Calculated properties

With r2SCAN meta-GGA, we obtain for the CoB(211) surface (space group Pnma) (treated as non-magnetic) a surface formation energy of 2.78 J m⁻². With DFT (PBEsol), we obtain for the HfNb₂Sn(101) surface (space group P4₂/mmc) a surface formation energy of 1.94 J m⁻².